First-principles data

Formula, Symmetry, Case, Theory, Result
Li2NiCoO4, P2/m, -, r2SCANh, site magnetic moment (max.) 0.91 μ_B; spontaneous magnetization 0.18 T; min(E_non-FM) − E_FM 2 meV per magnetic atom
NaZnSi, "P4/nmm, #129", -, r2SCAN, calculated energy gap 0.0 eV
TaIrGe, "I4mm, #107", -, PBE, net magnetic moment μ 0.0 μ_B/atom
Li2Mg4Ag2Si3, "Immm, #71", -, r2SCAN, formation energy per atom -0.1 eV atom⁻¹
Rb2ScInO4, "P2/m, #10", -, r2SCAN, mass per unit volume 5.42 g/cm3; energy relative to the most stable decomposition products 23 meV per atom; cohesive energy E_c 4.72 eV atom⁻¹
Ga(NH3)H3, "P-3, #147", -, HSE06+D3, formation energy per atom -0.2 eV atom⁻¹
LiMoZn6, "Fm-3m, #225", -, r2SCAN, net magnetic moment μ 0.0 μ_B/atom
KBaGe3Te, "Cmcm, #63", "wavelength: 633, thickness: 10", "r2SCAN+rVV10, from the optical spectrum", Drude plasma energy ħω_p 4.09 eV
CsKCl2, "P4/mmm, #123", -, r2SCAN+rVV10, net magnetic moment μ 0.0 μ_B/atom
LaTcPO, "P4/nmm, #129", -, r2SCAN, formation energy per atom -2.1 eV atom⁻¹
MoI4F2, "I4/mmm, #139", -, rev-vdW-DF2, net magnetic moment μ 0.0 μ_B/atom
NpHf4C5, "I4/mmm, #139", -, r2SCAN, volume 13 Å^3/atom